Crystal; Symmetry; Case; Theory; Remark; CQ(⁹¹Zr) [MHz]; Local spin population from Voronoi analysis [electrons]
monoclinic ZrO2; P21/c; Ba on Zr's site, charge -1, spin 1/2, about C1 symmetry, nucleus: Zr with 7 O at 2.01 to 2.74 Å, 2.74 Å from the atom with the most spin; r²SCAN on HSE06 geometries; this charge is never the stable one; 30.7; -0.011